Calculated properties

1. TaHfCN in P3m1, #156, silicon-on-carbon substitution, 1 in 9: r2SCAN+rVV10 substitution energy 4.63 eV
2. Cs2AgAuCl2Br4 in I4/mmm, S substituting for Cl, 1 in 8: AM05 (remark: doubtful: it includes the strain energy of another functional's geometry) substitution energy 2.47 eV
3. PtMn3Nb2 in R-3m, #166, gold-on-platinum substitution, 1 in 4: SevenNet-0 (machine-learned potential) substitution energy 1.75 eV
4. Ag3Ca4Ge in R-3m, #166, bismuth-on-germanium substitution, 1 in 4: MS1 (remark: doubtful: it includes the strain energy of another functional's geometry) substitution energy -0.53 eV
5. Ir3Fe in P4/mmm, #123, lutetium-on-iridium substitution (site 1 of 2), 1 in 24: r2SCAN substitution energy -0.46 eV
6. PbCO2Cl in C2/m, #12, boron-on-carbon substitution, 1 in 8: TM (remark: doubtful: it includes the strain energy of another functional's geometry) substitution energy -0.54 eV
7. B2 ruthenium aluminide in Pm-3m, #221, palladium-on-ruthenium substitution, 1 in 16: PBEsol substitution energy -1.04 eV
8. Zr2InSn in P4/mmm, Tl substituting for In, 1 in 8: PBEsol substitution energy 0.44 eV
9. Ag5La in P6/mmm, #191, platinum-on-silver substitution (6-fold site), 1 in 30: r2SCAN (remark: doubtful) substitution energy -1.23 eV
10. Bi2Ba2O7 in Imma, #74, antimony-on-bismuth substitution (site 1 of 2), 1 in 8: PET-MAD-S 1.6 (machine-learned potential) substitution energy -2.18 eV
11. Hg5Cd3Se8 in Pm, #6, indium-on-cadmium substitution (site 1 of 3), 1 in 6: PET-MAD-S 1.6 (machine-learned potential) substitution energy -0.09 eV
12. In6Ti5 in C2/m, #12, tantalum-on-titanium substitution (site 2 of 3), 1 in 15: HSE06 substitution energy 1.05 eV